Computed values

Task: estimate the r2SCAN+rVV10 result for ordered In<sub>0.5</sub>Al<sub>0.5</sub>As [R3m, rhombohedral].
Answer: ρ 4.79 g/cm^3, E<sub>hull</sub> (compound itself excluded from the hull) 25 meV atom⁻¹ and cohesion energy 3.59 eV atom⁻¹